Simulation summary

We ran vdW-DF3-opt1 on monoclinic In₂HfSiO₇ [Cm] and found that its average electron effective mass is 0.40 m_e.

When rhombohedral YZnAsO [R3̄m] is calculated with SOGGA, the average electron effective mass is 0.31 m_e.

We ran DFT-PBEsol on IrPTe [Pca21] and found that its average electron effective mass is 0.55 m_e.

When tetragonal K₄InBr₅ [I4/m] is calculated with SCAN+rVV10, the average electron effective mass is 0.54 m_e.

We ran r²SCAN+D3(BJ)-ATM on monoclinic CuSn₂GaO₄ [C2/m] and found that its average electron effective mass is 0.69 m_e.

We ran DFT-PBEsol on rhombohedral Mg₄CdTe₅ [R3m] and found that its average electron effective mass is 0.14 m_e.

We ran DFT-HSE06 on triclinic Ba₂SrCaSe₃S [P1] and found that its average electron effective mass is 0.41 m_e.

When Li4Tl2ICl5 [I-42m] is calculated with HISS, the average electron effective mass is 0.74 m_e.

When a 2D slab of monoclinic Ca₂HgBr₆ [C2/m] (4 monolayers) is calculated with HSE06+D3(BJ), the average electron effective mass is 0.45 m_e.

When monoclinic BaScAuSe₃ [P2₁/m] is calculated with DFT-r2SCAN, the average electron effective mass is 0.29 m_e.

We ran PBEsol+D3(BJ) on cubic SrSnF₆ [Fm3̄m] and found that its average electron effective mass is 0.79 m_e.

We ran DFT-PBEsol on cubic Rb₂PoBr₆ [Fm3̄m] and found that its average electron effective mass is 0.37 m_e.